compound	symmetry	functional	result
CsLuS₂	R-3m	r2SCAN+rVV10	relative change in cell parameter a (%) for a relative volume change of 1% 0.36; percentage change in lattice constant c for a volume change of 1% 0.29
Sr₃Hf₂O₇	Ccce	DFT-r2SCAN	relative change in cell parameter a (%) for a relative volume change of 1% 0.38; percent change in lattice parameter b per 1% change in volume 0.23; percentage change in lattice constant c for a volume change of 1% 0.39